Simulation summary

Compound; Method; Remark; Result
amorphous Ge₀.₄₈S₀.₂₅Se₀.₂₂As₀.₀₅; r2SCAN with HSE06's shift; "a learned potential made the glass; this method failed a lab check: Tauc gap, between like materials"; calculated Tauc optical gap 0.965 eV
amorphous Se₀.₄₉Sb₀.₂₉Ge₀.₂₂; r2SCAN with HSE06's shift; "a learned potential made the glass; this method failed a lab check: Tauc gap, between like materials"; calculated Tauc optical gap 0.881 eV
amorphous Sn₀.₈Zr₀.₁₄Ge₀.₀₆Ox; r2SCAN with HSE06's shift; a learned potential made the glass; "calculated Tauc optical gap 2.62 eV; refractive index at a wavelength of 633 nm 2.092"
amorphous Si₀.₈₇Al₀.₁₃O₁.₉₄; r2SCAN with HSE06's shift; a learned potential made the glass; "calculated Tauc optical gap 7.24 eV; refractive index at a wavelength of 633 nm 1.476"